DFT results

optB88-vdW gives ZrAgPdSn (space group F-43m) (remark: doubtful: it includes the strain energy of another functional's geometry) an alloy formation enthalpy from the Fm-3m parent compounds ZrPd2Sn and ZrAg2Sn of -20.78 meV atom⁻¹. DFT (PBEsol) gives Zr2Ag3PdSn2 (space group Pn-3m) (remark: doubtful: the cell and its end members may not have kept one structure) an alloy formation enthalpy from the Fm-3m parent compounds ZrPd2Sn and ZrAg2Sn of -5.222 meV atom⁻¹.